{"compound": "PbMg15Te8S8", "space_group": "C2", "method": "a fit to the RPA's screening (on r2SCAN's bands)", "screening parameter μ [Å⁻¹]": 1.14}
{"compound": "MgIn2GeN4", "space_group": "Pc", "method": "a fit to the RPA's screening (on r2SCAN's bands)", "screening parameter μ [Å⁻¹]": 1.34}
{"compound": "CdSiN2", "space_group": "Pna2_1", "method": "a fit to the RPA's screening (on r2SCAN's bands)", "screening parameter μ [Å⁻¹]": 1.43}
{"compound": "AgZn2GaSe4", "space_group": "I-42m", "method": "a fit to the RPA's screening (on r2SCAN's bands)", "screening parameter μ [Å⁻¹]": 1.22}
{"compound": "CaBiO3", "space_group": "R3", "method": "a fit to the RPA's screening (on r2SCAN's bands)", "screening parameter μ [Å⁻¹]": 1.35}
{"compound": "AsTeS2", "space_group": "P1", "method": "a fit to the RPA's screening (on r2SCAN's bands)", "screening parameter μ [Å⁻¹]": 1.12}
{"compound": "CaZn3O4", "space_group": "Pm-3m", "method": "a fit to the RPA's screening (on r2SCAN's bands)", "screening parameter μ [Å⁻¹]": 1.47}
{"compound": "ordered Mg0.5Zn0.5S", "space_group": "P-4m2", "method": "a fit to the RPA's screening (on r2SCAN's bands)", "screening parameter μ [Å⁻¹]": 1.24}
{"compound": "zinc-blende AlAs", "space_group": "F-43m", "method": "a fit to the RPA's screening (on r2SCAN's bands)", "screening parameter μ [Å⁻¹]": 1.17}
{"compound": "Cd2OS", "space_group": "I-42d", "method": "a fit to the RPA's screening (on r2SCAN's bands)", "screening parameter μ [Å⁻¹]": 1.25}
{"compound": "CaGe3S4", "space_group": "Pm", "method": "a fit to the RPA's screening (on r2SCAN's bands)", "screening parameter μ [Å⁻¹]": 1.26}
{"compound": "Ag2ZnIn2S5", "space_group": "Cm", "method": "a fit to the RPA's screening (on r2SCAN's bands)", "screening parameter μ [Å⁻¹]": 1.23}
{"compound": "ordered Mg0.125Cd0.875Te", "space_group": "F-43m", "method": "a fit to the RPA's screening (on r2SCAN's bands)", "screening parameter μ [Å⁻¹]": 1.12}
{"compound": "BaGeO3", "space_group": "P2_12_12_1", "method": "a fit to the RPA's screening (on r2SCAN's bands)", "screening parameter μ [Å⁻¹]": 1.34}
{"compound": "RbAg2SbS4", "space_group": "P3_221", "method": "a fit to the RPA's screening (on r2SCAN's bands)", "screening parameter μ [Å⁻¹]": 1.21}
{"compound": "Bi4Sb2S9", "space_group": "C2/c", "method": "a fit to the RPA's screening (on r2SCAN's bands)", "screening parameter μ [Å⁻¹]": 1.17}
{"compound": "Sr3Hf2O7", "space_group": "Ccce", "method": "a fit to the RPA's screening (on r2SCAN's bands)", "screening parameter μ [Å⁻¹]": 1.41}
{"compound": "Y2ZrO5", "space_group": "Pnma", "method": "a fit to the RPA's screening (on r2SCAN's bands)", "screening parameter μ [Å⁻¹]": 1.48}
{"compound": "MgCdZn2S4", "space_group": "I-42m", "method": "a fit to the RPA's screening (on r2SCAN's bands)", "screening parameter μ [Å⁻¹]": 1.25}
{"compound": "NaInTe2", "space_group": "I4/mcm", "method": "a fit to the RPA's screening (on r2SCAN's bands)", "screening parameter μ [Å⁻¹]": 1.12}
{"compound": "K2AgNbS4", "space_group": "Fddd", "method": "a fit to the RPA's screening (on r2SCAN's bands)", "screening parameter μ [Å⁻¹]": 1.22}
{"compound": "α-MoO3", "space_group": "Pnma", "method": "a fit to the RPA's screening (on r2SCAN's bands)", "screening parameter μ [Å⁻¹]": 1.37}
{"compound": "orthorhombic MgGeN2", "method": "a fit to the RPA's screening (on r2SCAN's bands)", "screening parameter μ [Å⁻¹]": 1.36}
{"compound": "Ba2ZnS3", "space_group": "Pnma", "method": "a fit to the RPA's screening (on r2SCAN's bands)", "screening parameter μ [Å⁻¹]": 1.25}
{"compound": "GaAlSe3", "space_group": "Cc", "method": "a fit to the RPA's screening (on r2SCAN's bands)", "screening parameter μ [Å⁻¹]": 1.20}